Within r2SCAN, the vacancy–Al complex (v(Si)–Al(Si)) in 3C-SiC (in the lowest form on its migration path) (remark: the pair may not be bound; not checked against measurements) is found to have a relaxation volume in charge state -1 with the Fermi level at the valence band maximum of -5.7 Å3 and a defect relaxation volume in charge state -1 at E_F = E_CBM of -5.3 Å3.